Computed values

1. WMoSe₂Te₂ [P-6m2]: rev-vdW-DF2 electron effective mass m* 0.70 m_e